Q: What does rev-vdW-DF2 give for Zn(C2H5) adsorbed on Pt(111)?
A: The shortest Zn-Pt distance (adsorbate Zn, surface Pt) is 2.58 Å, the adsorbate Zn–C bond length is 1.97 Å, the adsorbate C–H bond length is 1.10 Å and the C–C bond length in the adsorbate is 1.52 Å.